DFT results

hexagonal Zr6MnGa2 intermetallic (space group P-62m) by r2SCAN → zirconium 4d density of states at the Fermi energy per eV per zirconium atom 1.15, manganese 3d density of states at the Fermi energy per eV per manganese atom 0.65, gallium 4s density of states at the Fermi energy per eV per gallium atom 0.023, gallium 4p density of states at the Fermi energy per eV per gallium atom 0.38